Calculated properties

[r2SCAN] Nb4CoGe (No. 124): compression modulus = 194 GPa